| crystal | system | theory | remark | thermodynamic energy threshold E_thr at 0 K [eV] |
|---|---|---|---|---|
| gas-phase dissociative electron attachment e⁻ + MoO2MeCl → MoO2Me + Cl⁻ | - | ωB97M-V//ωB97X-D3(BJ) | not checked against measurements | 0.87 |
| dipolar dissociation (DD) channel e⁻ + SiH₃(OH) → [OH]⁻ + [SiH₃]⁺ + e⁻ (gas phase) | - | ωB97M-V//ωB97X-D3(BJ) | not checked against measurements | 11.52 |
| gas-phase ion-pair formation e⁻ + PhCOOH → Ph⁺ + HOCO⁻ + e⁻ | parent molecule: benzoic acid | CCSD(T)//ωB97X-D3(BJ) | not checked against measurements | 11.37 |
| the gas-phase dissociative electron attachment e⁻ + GeCl3(acac) → GeCl3⁻ + acac | acac: acetylacetonato | ωB97M-V//ωB97X-D3(BJ) | not checked against measurements | -0.90 |